Computed values

optB88-vdW gives a (100) surface slab of Ba1 Pd2 Sb2 (~7 Å thick, outermost Pd replaced by Ni) a workfunction of 3.68 eV. r2SCAN gives a (101)-oriented surface of tetragonal Hf4 P1 Si1 in P4/mcc, No. 124 (slab thickness = 8.1 Å) a workfunction of 3.39 eV. HSE06 gives a (110)-oriented surface of tetragonal Ca1 Y8 in I4/mmm, No. 139 (slab thickness = 7.5 Å) a workfunction of 2.75 eV. MGGAC gives a (010)-oriented surface of orthorhombic ordered BaSn₀.₅Ge₀.₅ in Amm2, No. 38 (slab thickness = 10.3 Å) a workfunction of 2.97 eV. HSE06 gives a (110)-oriented surface of tetragonal Au1 Ca2 Sr1 in P4mm, No. 99 (slab thickness = 5.3 Å) a workfunction of 2.61 eV. r2SCAN gives a (110)-oriented surface of tetragonal In3 Pd1 Sc4 in P4/mmm, No. 123 (slab thickness = 4.6 Å) a workfunction of 3.60 eV. r2SCAN gives a (001)-oriented surface of tetragonal Pt8 Ta1 in I4/mmm, No. 139 (slab thickness = 5.9 Å) a workfunction of 5.31 eV. r2SCAN gives a (101)-oriented surface of tetragonal Cr4 Fe1 Nb5 in P4/mmm, No. 123 (slab thickness = 12.0 Å) a workfunction of 3.87 eV. r2SCAN predicts that a (101)-oriented surface of tetragonal Cu4 Y1 Zn2 in I4/mmm, No. 139 (slab thickness = 11.6 Å) has a workfunction of 4.59 eV. HISS predicts that a (100) surface slab of Ag1 Ba1 Sb1 (film thickness ~7 Å, plane indexed on the ordered lattice, Au replacing the outermost Ag atoms) (remark: doubtful: this k-mesh is coarse for a metal) has a workfunction of 3.38 eV. HSE03 gives a (110)-oriented surface of cubic Ag1 Bi1 In1 in F4̄3m, No. 216 (slab thickness = 12.0 Å) a workfunction of 4.24 eV. PBEsol gives a (112̄0)-oriented surface of rhombohedral Ag1 Mg4 Pd1 Pt2 in R3̄m, No. 166 (slab thickness = 4.5 Å) a workfunction of 3.83 eV. r2SCAN gives a (100)-oriented surface of tetragonal Hf2 Mo1 Si2 in P4/mbm, No. 127 (slab thickness = 6.6 Å) a workfunction of 4.09 eV. r2SCAN gives a (100)-oriented surface of tetragonal Sb2 Sc2 Y1 Zr1 in I4mm, No. 107 (slab thickness = 4.2 Å) a workfunction of 3.41 eV. HSE06 gives a (112̄0)-oriented surface of rhombohedral Al2 Ga1 Ni4 Y1 in R3̄m, No. 166 (slab thickness = 6.0 Å) a workfunction of 4.44 eV. TM gives the (110) surface of Mg2AuAg in Fm-3m (6.9 Å film) a workfunction of 4.04 eV.